Compound, Symmetry, System, Theory, Result
Ba2CN2O, "R-3m, No. 166", -, MACE-MPA-0 (machine-learned potential), formation energy -1.46 eV/atom
cubic perovskite BaMoO3, -, -1% strain applied along the [001] axis, PBEsol, lowest optical phonon at the zone centre (negative if imaginary) 139.4 cm⁻¹
CGe6Si, "P3m1, No. 156", -, r²SCAN, volume 19.7 Å³/atom
LaHBrI, "R3m, No. 160", 2 GPa, r2SCAN0, calculated smallest direct gap 5.371 eV